crystal  space group  system  theory  result
La5O7Se6V3  No. 59  -  DFT-r2SCAN  average Bader volume of La 18.8 Å^3; average Bader volume of V 9.2 Å^3; average Bader volume of O 12.9 Å^3; average Bader volume of Se 27.3 Å^3
Au2Bi5Sr5  No. 12  197Au Mössbauer spectrum  r2SCAN+rVV10  electric quadrupole splitting at the gold nucleus 3.43 mm/s; EFG tensor eigenvalue V_zz for Au 32.2 ×10²¹ V/m²; electric field gradient asymmetry η at the gold nucleus 0.14
BiHf2Ti3  No. 69  -  DFT-r2SCAN  Curie–Weiss temperature 69 K
CCa4N4  No. 62  temp. 300 K  DFT-r2SCAN  4ph percentage of the scattering rate of heat-carrying modes 14; percentage of lattice thermal conductivity from wave-like tunnelling 16